{"compound": "cubic SnPdSc", "space_group": "F-43m, cubic", "method": "r2SCAN", "bulk modulus [GPa]": 103}
{"compound": "monoclinic SbNSe", "space_group": "P21/c, monoclinic", "method": "HSE06+D3(BJ)", "remark": "doubtful: the cell isn't fully relaxed", "bulk modulus [GPa]": 9}
{"compound": "NbTa4", "space_group": "I4/mmm", "method": "SevenNet-0 (machine-learned potential)", "bulk modulus [GPa]": 194}
{"compound": "tetragonal In2Nb", "space_group": "P4/mmm, tetragonal", "method": "HSE06", "bulk modulus [GPa]": 103}
{"compound": "orthorhombic AgSi2P3", "space_group": "Imm2, orthorhombic", "method": "PBEsol", "bulk modulus [GPa]": 95}
{"compound": "rhombohedral ZnBe3S3Te", "space_group": "R3m, rhombohedral", "method": "PBEsol", "bulk modulus [GPa]": 80}
{"compound": "Pd5Pb", "space_group": "C2/m", "method": "PBEsol", "bulk modulus [GPa]": 175}
{"compound": "tetragonal SnCaSe2", "space_group": "P4/mmm, tetragonal", "method": "PET-MAD-S 1.6 (machine-learned potential)", "bulk modulus [GPa]": 52}
{"compound": "MgNb2O2F8", "space_group": "C2/m", "method": "rVV10", "bulk modulus [GPa]": 24}
{"compound": "hexagonal Ti4C2GeAl", "space_group": "P-6m2, hexagonal", "method": "SevenNet-l3i5 (machine-learned potential)", "bulk modulus [GPa]": 137}
{"compound": "BeHgGeS4", "space_group": "I-4", "method": "SevenNet-0 (machine-learned potential)", "bulk modulus [GPa]": 41}
{"compound": "rhombohedral Cu3RuLa2", "space_group": "R-3m, rhombohedral", "method": "PBEsol", "bulk modulus [GPa]": 108}
{"compound": "cubic SnAuPdSc", "space_group": "F-43m, cubic", "method": "HSE06", "bulk modulus [GPa]": 123}
{"compound": "trigonal Sn3Pb3S2Se4", "space_group": "P-3m1, trigonal", "method": "rev-vdW-DF2", "bulk modulus [GPa]": 49}
{"compound": "trigonal LaMg2S3", "space_group": "P-3m1, trigonal", "method": "HSE06", "bulk modulus [GPa]": 78}
{"compound": "rhombohedral Ga3AlZn2O8", "space_group": "R-3m, rhombohedral", "method": "MACE-MPA-0 (machine-learned potential)", "bulk modulus [GPa]": 170}
{"compound": "monoclinic Ag6Si", "space_group": "C2/m, monoclinic", "method": "MACE-MPA-0 (machine-learned potential)", "bulk modulus [GPa]": 86}
{"compound": "tetragonal ZnAl3Ru6Ta2", "space_group": "I4mm, tetragonal", "method": "PBEsol", "bulk modulus [GPa]": 235}
{"compound": "orthorhombic AuAgCa2", "space_group": "Amm2, orthorhombic", "method": "PBEsol", "bulk modulus [GPa]": 46}
{"compound": "tetragonal Ca4AsSe2Cl", "space_group": "I4/mmm, tetragonal", "method": "MACE-MPA-0 (machine-learned potential)", "bulk modulus [GPa]": 44}
{"compound": "tetragonal Ga2CdZr", "space_group": "P4/mmm, tetragonal", "method": "PBEsol", "bulk modulus [GPa]": 105}
{"compound": "cubic In4Ni3Co", "space_group": "Im-3m, cubic", "method": "PBEsol", "bulk modulus [GPa]": 137}
{"compound": "rhombohedral Al2CaSb2", "space_group": "R-3m, rhombohedral", "method": "PBEsol", "bulk modulus [GPa]": 48}
{"compound": "rhombohedral Al3Pd4La", "space_group": "R-3m, rhombohedral", "method": "PBEsol", "bulk modulus [GPa]": 117}
{"compound": "orthorhombic AgLaMgSiGe", "space_group": "C2221, orthorhombic", "method": "SevenNet-0 (machine-learned potential)", "bulk modulus [GPa]": 73}
{"compound": "monoclinic Al2ScYN4", "space_group": "C2/m, monoclinic", "method": "PBEsol", "bulk modulus [GPa]": 202}
{"compound": "trigonal AlScYN3", "space_group": "P3m1, trigonal", "method": "PBEsol", "bulk modulus [GPa]": 203}
{"compound": "rhombohedral GaIn4As3Sb2", "space_group": "R3m, rhombohedral", "method": "SOGGA", "bulk modulus [GPa]": 52}
{"compound": "monoclinic BiLaSc2O6", "space_group": "Cc, monoclinic", "method": "PBEsol", "bulk modulus [GPa]": 115}
{"compound": "β-Y2Si2O7", "space_group": "C2/m, monoclinic", "method": "r2SCAN", "bulk modulus [GPa]": 149, "experiment": "Y2Si2O7 (γ, P21/c): bulk modulus = 112 GPa (ceramic)"}
{"compound": "monoclinic WSc2C2", "space_group": "C2/c, monoclinic", "method": "PBEsol", "bulk modulus [GPa]": 160}
{"compound": "rhombohedral ZnHg3Se3Te", "space_group": "R3m, rhombohedral", "method": "PBEsol", "bulk modulus [GPa]": 51}